First-principles data

S5 Se5 Sn4 Ti1, neutral S-on-Se antisite (site 5 of 5) in a sheet, 30-atom cell; r²SCAN+D3(BJ)-ATM; calculated widest gap in the density of states around EF 0.727 eV; calculated gap between the highest occupied and lowest unoccupied levels 0.727 eV
Zr5Cu2Al intermetallic (C2/m), Al-site Ga, 1 in 4; vdW-DF3-opt2 (remark: doubtful: it includes the strain energy of another functional's geometry); energy of substitution -0.13 eV
As2 In5 P1 Sb2(100) surface (I-4m2), 8.8 Å film; PBEsol; E_vac − E_CBM 4.00 eV
SrCaZnAs2 (Cmc21), (010) surface, 8.2 Å film; r²SCAN+D4; E_vac − E_CBM 1.84 eV
zinc molybdenum oxide (Zn3Mo2O9) (P2_1/m); GW (G0W0 from r²SCAN); calculated widest gap in the density of states around EF 5.558 eV; calculated gap between the highest occupied and lowest unoccupied levels 5.558 eV
Cu2Sb2Se5, neutral Se vacancy (next to 2 Cu) in a sheet, 36-atom cell; r²SCAN; work function Φ 5.54 eV
scandium germanide (ScGe) (C2/c); SOGGA; average DOS within approximately ±0.4 eV of the Fermi level 0.514 states/eV per atom
Ge1 S2 (Fdd2), S-site C (site 1 of 3), 1 in 24; SOGGA11; calculated widest gap in the density of states around EF 1.415 eV; calculated gap between the highest occupied and lowest unoccupied levels 1.415 eV; vs experiment: undoped Ge1 S2 (phase not stated): band gap = 3.4 eV
CoCuAl2 intermetallic (Fm-3m); PBEsol; cell volume per atom 12.0 Å3/atom
HfCu2 (P6/mmm), (11-20) surface, 12.7 Å film; r²SCAN+rVV10; γ_surf 2.44 J m-2
In4GaAl3N8 (P3m1), Sn substituting for Al (site 3 of 3), 1 in 9; r²SCAN; lattice parameter a 3.346 Å; lattice parameter c 21.99 Å; ⟨dNN⟩ (dopant site, 4-fold coordination) 2.132 Å; volume change per atom 1.844 %
As1 Ga2 P1 (Pmc2_1); MACE-MPA-0+D3(BJ) (machine-learned potential); cell volume per atom 21.6 Å3/atom
magnesium tungsten oxide (Mg3WO6) (P2_1/c), (001) slab, 11.3 Å film; N12-SX; calculated Eg^dir 4.838 eV
Sb2 Se1 Te2, neutral Te-on-Se antisite in a sheet, 20-atom cell; HISS (remark: doubtful); ionisation energy 5.58 eV
barium vanadium phosphide (BaV2P2) (I4/mmm); r²SCAN; average DOS within approximately ±0.4 eV of the Fermi level 0.644 states/eV per atom
Ge2 Pd1 Pt7 Si4 Sn2 Zr8 (Cm); HSE06; directionally averaged hole effective mass (harmonic mean) 0.420 m₀; alloy formation enthalpy from the Pm parent compounds Zr4Pt4SnGeSi2 and Zr4Pd4SnGeSi2 1.864 meV/atom
strontium calcium indium nitride (Sr2CaInN) (P4/mmm), Sr-site Ba, 1 in 12; PBEsol; average DOS within approximately ±0.4 eV of the Fermi level 0.874 states/eV per atom
Pt4 S1 Se6 Te1 (P1), S-site N, 1 in 4; r²SCAN+rVV10; average DOS within approximately ±0.4 eV of the Fermi level 0.212 states/eV per atom
Ba3Ga2 intermetallic (C2/c), (110) slab, 6.1 Å film; PBEsol; work function Φ 2.23 eV
BeZnSi2As4 (I-4), Hg substituting for Zn, 1 in 4; PBEsol; energy of substitution 0.93 eV
Nb2W5 intermetallic (R-3m), (0001) slab, 19.3 Å film; SevenNet-0 (machine-learned potential); γ_surf 4.31 J m-2
Ge1 Pt4 Si1 Zn2 (Pm); r²SCAN; cell volume per atom 16.3 Å3/atom
thallium zirconium bromide (Tl2ZrBr6) (C2/m), (001) slab, 12.2 Å film; TM (remark: doubtful: it includes the strain energy of another functional's geometry); γ_surf 0.08 J m-2
H1 S2 Ta1 (R3m), neutral H self-interstitial, 28-atom cell; r²SCAN+D3(BJ); largest atomic shift in the host crystal 0.029 Å